{"formula": "half-Heusler CoNbSb", "xc": "r2SCAN meta-GGA", "second-highest principal plasma energy divided by the highest": 1, "fraction of incident solar radiation absorbed by a flat surface [%]": 53, "visible light transmission (VLT) at 200 nm film thickness [%]": 0.00, "−ε1/ε2 at 555 nm": 0.00, "R(555 nm) [%]": 58, "difference in %R between polarizations (λ = 555 nm) [points]": 0}
{"formula": "Au2Sc7Te2", "sg": "#44", "xc": "HSE06 hybrid DFT", "magnetization M [Bohr magnetons per atom]": 0.00}
{"formula": "NiScSi", "sg": "#62", "xc": "linear response in r²SCAN", "EPC constant λ": 0.36}
{"formula": "K3SSe2", "sg": "#189", "xc": "r²SCAN, without spin-orbit coupling, over all directions", "effective mass of electrons [m_e]": 0.40}
{"formula": "CdSiP2", "sg": "I-42d", "xc": "DD-r²SCANH with spin-orbit coupling", "calculated band gap Eg [eV]": 2.09, "measured": "band gap = 2.2 eV (chalcopyrite, 298 K)"}
{"formula": "Nb3O10Sr4", "sg": "#61", "xc": "r2SCAN meta-GGA", "formation enthalpy [eV per atom]": -3.08}
{"formula": "F6LiNiRh", "sg": "#102", "xc": "r²SCAN+U", "thermal-conductivity-weighted median phonon mean free path Λ50 at 300 K (Boltzmann transport, r2SCAN with Hubbard U) [nm]": 30.7, "r2SCAN+U BTE 4ph share of heat-carrying phonon scattering at T = 300 K [%]": 9.8}
{"formula": "CdCu4Hf", "sg": "#216", "case": "(100) surface plane", "xc": "r2SCAN meta-GGA", "WF [eV]": 4.49}
{"formula": "Hf3Si2", "sg": "P4/mbm", "case": "(211) surface", "xc": "r²SCAN+rVV10", "WF [eV]": 3.93}
{"formula": "AgAsO2", "sg": "#5", "case": "(20-1) surface plane", "xc": "r2SCAN meta-GGA", "surface formation energy [J m⁻²]": 0.48}
{"formula": "MoO3Y", "sg": "#62", "xc": "r2SCAN meta-GGA", "ρ_calc [g cm⁻³]": 6.37, "decomposition energy (negative if stable) [meV atom⁻¹]": 148, "cohesive energy Ec [eV per atom]": 6.46}
{"formula": "B2GdIr3", "sg": "#191", "xc": "r2SCAN meta-GGA", "remark": "the magnetic order is undecided", "largest local moment [μ_B]": 7.19, "saturation magnetization [T]": 1.06, "absolute spin polarisation at the Fermi level [%]": 11, "energy advantage of parallel spin alignment over the best alternative arrangement [meV per magnetic atom]": 2}
{"formula": "zircon GeO4Th", "xc": "HSE06 hybrid DFT", "calculated band gap Eg [eV]": 5.82}
{"formula": "AlCl2I", "sg": "#12", "xc": "HSE06, with r²SCAN's spin-orbit correction", "calculated band gap energy Eg of the photodiode material [eV]": 4.67}
{"formula": "Ir4Mg3Ta", "sg": "#123", "case": "(113) surface plane", "xc": "r2SCAN meta-GGA", "WF [eV]": 4.26}
{"formula": "Co4FeGa", "sg": "#156", "xc": "r²SCAN, harmonic", "min ω_opt(Γ) (r2SCAN, < 0 if imaginary) [cm^-1]": 166, "r2SCAN wavenumber of the highest optical mode at Γ excluding the non-analytical term [cm^-1]": 283, "lowest r2SCAN vibrational frequency among modes that double the unit cell (negative for an imaginary mode) [cm^-1]": 94, "most negative vibrational frequency with the r2SCAN meta-GGA (0 if all frequencies are real) [cm^-1]": 0, "maximum phonon energy ħω_max (r²SCAN) [cm^-1]": 301, "average phonon frequency (r2SCAN) [cm^-1]": 206}
{"formula": "CuPt2Zr", "sg": "#59", "xc": "Meep, on r²SCAN", "image contrast of the mask's dense lines [%]": 92.6, "mask's best-focus shift between two pitches [nm]": 8.9}
{"formula": "F8SrY2", "sg": "#12", "xc": "r2SCAN meta-GGA", "magnetization M [Bohr magnetons per atom]": 0.00}
{"formula": "La2O4Sr", "sg": "#227", "case": "(211) surface plane", "xc": "r2SCAN meta-GGA", "remark": "may be polar", "surface formation energy [J m⁻²]": 0.97}
{"formula": "C2RuU2", "sg": "#139", "xc": "r2SCAN meta-GGA", "formation enthalpy [eV per atom]": -0.33}
{"formula": "PtSi2", "sg": "#58", "xc": "r2SCAN meta-GGA", "formation enthalpy [eV per atom]": -0.42}
{"formula": "N4Ti3V", "sg": "#221", "case": "double counting: fixed, bands: r2scan, kelvin: 600, wavelength: 5000", "xc": "r²SCAN+DMFT at 600 K with no U on the anions and a fixed double counting, paramagnetic, from the conductivity under 0.5 eV", "ħω_p (DMFT, σ(ω) integrated from 0 to 0.5 eV) [eV]": 5.93}
{"formula": "O6RhSrTe", "sg": "#149", "xc": "HSE06 hybrid DFT", "remark": "the magnetic order is undecided", "largest local moment [μ_B]": 0.54, "saturation magnetization [T]": 0.09, "energy advantage of parallel spin alignment over the best alternative arrangement [meV per magnetic atom]": 0.0}
{"formula": "β-MnS", "sg": "#216", "xc": "r²SCAN+rVV10", "modulus of rigidity (G) [GPa]": 17, "E [GPa]": 47}
{"formula": "AsBiCd2O6", "sg": "#36", "xc": "r²SCAN's bands fitted to HSE06's (with spin-orbit coupling)", "band-gap energy of the bands employed, from HSE06 with spin-orbit coupling (SOC) [eV]": 3.65}
{"formula": "InS3Sc", "sg": "#36", "xc": "strained cells' levels (r²SCAN, without spin-orbit coupling)", "deformation potential constant E1 for electrons [eV]": 1.3}
{"formula": "CoGdRu", "sg": "#74", "xc": "r2SCAN meta-GGA", "volume per atom [Å³/atom]": 17.0}
{"formula": "Pt2InSb", "sg": "P-6m2", "xc": "r²SCAN+rVV10", "modulus of rigidity (G) [GPa]": 47, "E [GPa]": 126}
{"formula": "Bi2CsPt2", "sg": "#12", "case": "(100) surface plane", "xc": "r²SCAN+rVV10", "WF [eV]": 1.54}
{"formula": "AlTaZn", "sg": "#38", "xc": "r2SCAN meta-GGA", "magnetization M [Bohr magnetons per atom]": 0.00}
{"formula": "Ni4Ga3Si", "sg": "R3", "xc": "r2SCAN meta-GGA", "square root of the Fermi-surface average of v_F² [10⁵ m/s]": 5.81, "a-axis plasma energy ħω_p [eV]": 4.15, "plasma frequency along the b axis [eV]": 4.15, "c-axis plasma frequency [eV]": 4.29}
{"formula": "Sc2SiS", "sg": "Cmcm", "xc": "r2SCAN meta-GGA", "modulus of rigidity (G) [GPa]": 71, "E [GPa]": 173}